ordered In$_{0.125}$Al$_{0.875}$N (No. 8), substitutional chlorine impurity at the nitrogen site (Cl$_{N}$), alloy with ordered site occupancy, 2a crystallographic site with 4 adjacent aluminum atoms, 1.94 Å away on average by DFT-r2SCAN -> d$_{min}$(Cl–Al), q = +2 2.32 angstrom, displacement of Cl from the lattice site in charge state +2 0.06 angstrom
ordered In$_{0.75}$Al$_{0.25}$As (No. 215), substitutional chlorine impurity at the arsenic site (Cl$_{As}$), atomically ordered alloy by DFT-HSE06 -> d$_{min}$(Cl–Al), q = +2 2.40 angstrom, displacement of Cl from the lattice site in charge state +2 0.19 angstrom, d$_{min}$(Cl–Al), q = 0 2.23 angstrom, displacement of Cl from the lattice site in charge state 0 1.06 angstrom